Computed values

O at an interstitial site in amorphous Ga-Zn oxide (Ga:Zn = 5:1 at. ratio) (site where the 0 charge state forms a peroxide anion, each O coordinated to two Ga, at 1.94 and 2.03 Å for one O and 1.91 and 2.08 Å for the other) was studied in r²SCAN (remark: a learned potential made the glass; not checked against measurements, and a related check on crystals missed; the RPA puts such levels lower in energy; one site in one model), where its E_CBM - E(0/2−) equals 1.58 eV.
Within r²SCAN, an In atom (with a share of the trapped electrons; neighbours O at 2.09, 2.10, 2.13 and 2.37 Å; nearest metal In at 2.98 Å; 3.73 Å from the defect) at interstitial H (charge -1; as a hydroxyl; nearest metals In at 2.6 Å, In at 2.8 Å, In at 2.8 Å, In at 2.9 Å and Ga at 3.0 Å) in amorphous ternary oxide containing indium and gallium in a mole ratio of 3 to 1 (remark: a learned potential made the glass; the structure isn't a minimum in HSE06; it may ionize in a larger cell; metals trap two of the electrons, and in HSE06 such forms are almost never as stable as charge +1; includes a lasting rearrangement of the glass) is found to have a change in s-orbital occupation in the atomic sphere relative to the same atom in the defect-free structure of 0.08.
the aqueous cleavage of the Ge-Si bond of Ge(SiH3)(OH)2-SiH3 (a cluster model of SiGe) by HF with acetic acid (3 further explicit waters, etchant at 1 mol/L, its parts already together, associative path) was studied in ωB97M-V/SMD//B3LYP-D4 (remark: this method missed its lab check), where its electronic energy of the reactant complex relative to the isolated reactants equals -41.1 kJ mol⁻¹, its E_elec rel. to isolated reactants (TS1, Ge-F formation, 2 × H transfer) equals 8.0 kJ mol⁻¹, its adduct-intermediate electronic energy measured from the reactants at infinite separation equals -19.0 kJ mol⁻¹, its electronic energy of the second transition state (Ge–Si bond breaking with hydrogen transfer) with respect to the isolated reactants equals 85.1 kJ mol⁻¹ and its E_elec(PC) rel. to isolated reactants equals -75.2 kJ mol⁻¹.
the elementary step cyclo[C(CH2)CHCHCHCH]* → cyclo[C(CH)CHCHCHCH]* + H* on the Rh(211) surface was studied in RPBE//rev-vdW-DF2 (remark: not checked against measurements), where its energy of reaction with all species adsorbed separately equals 0.47 eV.